Computed values

crystal; space group; system; method; remark; result
tetragonal P42/nmc HfO2 with Mg substituting 3.12% of the cation sites and charge-compensating vacancies on 1.56% of the O sites; -; -3% biaxial strain relative to the polar phase's (111) plane, lowest-energy orientation for this phase, one Hf31MgO63 SQS cell; HSE06 on r2SCAN+rVV10 geometries; "not checked against measurements; the tetragonal cell is distorted, and is tetragonal only on average"; theoretical energy band gap (counting any defect levels) 5.40 eV
Pca2_1 Hf0.5Zr0.5O2:(Y,Ge) with 6.25% Y and 3.12% Ge on the cation sublattice and 1.56% charge-compensating V_O on the O sublattice; -; stress-free, single Zr15Hf14Y2GeO63 special quasirandom structure, collective polarization reversal through the nonpolar tetragonal intermediate; HSE06 on r2SCAN+rVV10 geometries; -; theoretical energy band gap (at the transition state) 5.22 eV
5-layer stack of WS2 in AbA CaC BcB CbC BaB stacking; -; bottom-up stacking notation, uppercase anions; HSE06 on r2SCAN+rVV10 geometries; not checked against measurements; theoretical energy band gap 1.69 eV
monoclinic (P21/c) Hf0.5Zr0.5O2 with S on 3.12% of the anion sites; -; zero external stress, random alloy modelled by one Hf16Zr16O62S2 SQS; r2SCAN+rVV10; not checked against measurements; theoretical energy band gap (counting any defect levels) 3.02 eV
m-phase Hf0.5Zr0.5O2 (P21/c), Sc dopant at 6.25% of cation sites, O vacancies at 1.56% (charge-compensating) and 1.56% (uncompensated) of O sites; -; zero external stress, random alloy modelled by one Hf15Zr15Sc2O62 SQS; HSE06 on r2SCAN+rVV10 geometries; not checked against measurements; theoretical energy band gap (counting any defect levels) 2.26 eV
ZrO2:(Sc,F) in the polar Pca2₁ phase, 3.12% cation-site Sc and 1.56% anion-site F; -; zero external stress, random alloy modelled by one Zr31ScO63F SQS; HSE06 on r2SCAN+rVV10 geometries; not checked against measurements; theoretical energy band gap (counting any defect levels) 5.52 eV
HfO2:(La,Nb) in the polar Pca2₁ phase, on 3.12% and 3.12% of cation sites respectively; -; unstressed, one Hf30LaNbO64 SQS, uniform polarization inversion, SA-type oxygen displacement across the cation planes, Pbcm structure on the path; HSE06 on r2SCAN+rVV10 geometries; -; theoretical energy band gap (at the transition state) 4.75 eV
Sc/Nb co-doped orthorhombic Pbcn Hf0.5Zr0.5O2 with 12.5% Sc and 12.5% Nb on the cation sites; -; zero external stress, random alloy modelled by one Hf12Zr12Sc4Nb4O64 SQS; r2SCAN+rVV10; not checked against measurements; theoretical energy band gap (counting any defect levels) 4.05 eV
wurtzite AlN doped with B (8.33% of all cation sites), with the dopants filling adjacent c-planes in sequence; -; σ = 0, Al44B4N48 cell, uniform +P → layered hexagonal → −P switching; HSE06 on r2SCAN+rVV10 geometries; -; theoretical energy band gap (at the transition state) 4.20 eV
rhodium(III) bromide (RhBr3); C2/m; -; rev-vdW-DF2; "has imaginary modes; on a k-mesh that can miss the band edges"; theoretical energy band gap 1.09 eV
V,N-codoped t-Hf0.5Zr0.5O2 (P42/nmc) with 12.5% V on the cation sublattice and 6.25% N on the anion sublattice; -; zero external stress, random alloy modelled by one Hf14Zr14V4O60N4 SQS; HSE06 on r2SCAN+rVV10 geometries; "not checked against measurements; the tetragonal cell is distorted, and is tetragonal only on average"; theoretical energy band gap (counting any defect levels) 3.60 eV
α-PbO2-type TiO2 with 2 Y substituted for Ti and 1 O vacancy per 8 formula units; -; energetically preferred among sampled configurations, mechanically free, P1 structure; HSE06 on r2SCAN+rVV10 geometries; "not checked against measurements; the α-PbO2-type cell is probably only metastable; the α-PbO2-type cell is partly reconstructed; the α-PbO2-type cell's phonons weren't tested"; theoretical energy band gap 4.57 eV
lutetium and niobium co-doped HfO2, antipolar orthorhombic phase (Pbca), at 12.5% and 12.5% of cation sites, respectively; -; zero external stress, random alloy modelled by one Hf24Lu4Nb4O64 SQS; HSE06 on r2SCAN+rVV10 geometries; not checked against measurements; theoretical energy band gap (counting any defect levels) 4.44 eV
tetragonal P42/nmc Hf0.5Zr0.5O2 with Ga substituting 12.5% of the cation sites and charge-compensating vacancies on 3.12% of the O sites; -; zero external stress, random alloy modelled by one Hf14Zr14Ga4O62 SQS; r2SCAN; "not checked against measurements; the tetragonal cell is distorted, and is tetragonal only on average"; theoretical energy band gap (counting any defect levels) 4.25 eV
HfO2:(La,Nb) in the polar Pca2₁ phase, on 12.5% and 12.5% of cation sites respectively; -; zero external stress, random alloy modelled by one Hf24La4Nb4O64 SQS; HSE06 on r2SCAN+rVV10 geometries; not checked against measurements; theoretical energy band gap (counting any defect levels) 4.51 eV
polar orthorhombic (Pca21) Hf0.5Zr0.5O2 with Ca on 3.12% of the cation sites and compensating vacancies on 1.56% of the O sites; -; (111) film at -3% biaxial strain, one quasi-random Zr16Hf15CaO63 cell, lowest unconstrained path found for polarization reversal in 32 formula units; HSE06 on r2SCAN+rVV10 geometries; -; theoretical energy band gap (at the transition state) 5.26 eV
t-phase HfO2 (space group P42/nmc) with 6.25 cation% Y and 6.25 cation% Ta; -; zero external stress, random alloy modelled by one Hf28Y2Ta2O64 SQS; HSE06 on r2SCAN+rVV10 geometries; "not checked against measurements; the tetragonal cell is distorted, and is tetragonal only on average"; theoretical energy band gap (counting any defect levels) 5.52 eV
Y-doped monoclinic Hf0.5Zr0.5O2 (P21/c) with Y on 6.25% of cation sites and charge-compensating vacancies on 1.56% of O sites; -; zero external stress, random alloy modelled by one Hf15Zr15Y2O63 SQS; HSE06; not checked against measurements; theoretical energy band gap (counting any defect levels) 5.32 eV
anatase TiO2 co-doped with 1 Pb and 2 Ta on Ti sites per 8 formula units; -; energetically preferred among sampled configurations, mechanically free, P2 structure; DD-PBE0 on r2SCAN+rVV10 geometries; not checked against measurements; theoretical energy band gap 2.91 eV
Al-doped monoclinic HfO2 (P21/c) with Al on 12.5% of cation sites and charge-compensating vacancies on 3.12% of O sites; -; 0% biaxial strain relative to the polar phase's (001) plane, lowest-energy orientation for this phase, one Hf28Al4O62 SQS cell; HSE06 on r2SCAN+rVV10 geometries; not checked against measurements; theoretical energy band gap (counting any defect levels) 5.55 eV
Ge-doped m-ZrO2 (P21/c), 18.8 cat% Ge; -; zero external stress, random alloy modelled by one Zr26Ge6O64 SQS; r2SCAN+rVV10; "not checked against measurements; the monoclinic phase is strongly distorted"; theoretical energy band gap (counting any defect levels) 4.08 eV
lanthanum and tantalum co-doped HfO2, antipolar orthorhombic phase (Pbca), at 3.12% and 3.12% of cation sites, respectively; -; zero external stress, random alloy modelled by one Hf30LaTaO64 SQS; HSE06 on r2SCAN+rVV10 geometries; not checked against measurements; theoretical energy band gap (counting any defect levels) 5.32 eV
a CuInP2S6-type monolayer of CuInP2S6; -; at -1% biaxial strain, relaxed from a polar start, dipole pointing up; HSE06 on r2SCAN+rVV10 geometries; not checked against measurements; theoretical energy band gap 2.95 eV
polar Pca2₁ phase of ZrO2 with 3.12 cat.% Mg and compensating vacancies on 1.56% of O sites; -; biaxially strained (-1%) (111) film, single Zr31MgO63 SQS, coherent polarization reversal by exchange of the polar and nonpolar spacer layers; HSE06 on r2SCAN+rVV10 geometries; -; theoretical energy band gap (at the transition state) 5.35 eV